PET-MAD-S 1.6 (machine-learned potential) predicts that SnAl₂ZnN₄ in I4̄2m, no. 121 has a volume per atom of 12 A^3/atom.

DFT-HSE06 predicts that GaV₂C in P6₃/mmc, no. 194 (+3.6% [112̄0] uniaxial strain, lateral dimensions fixed) (remark: without LO-TO splitting) has a highest optical phonon frequency at Γ of 709 cm-1.

DFT-r2SCAN predicts that Pt₅Mo in P6̄2m, no. 189 (remark: doubtful) has a c-axis resistivity scaling figure of merit (ρ0λ) of 16.37 10⁻¹⁶ Ω m².

MACE-MPA-0 (machine-learned potential) gives TaLaBa₂O₆ in R3̄, no. 148 (ε_biax = -1.2% in the (101̄0) plane) a lowest zone-centre optic mode frequency (negative when imaginary) of 55.89 cm-1.